{"compound": "TiNiB₂", "space_group": "No. 63", "system": "(111)-oriented surface, without spin polarization", "method": "r2SCAN meta-GGA", "surface formation energy [J/m²]": 2.93}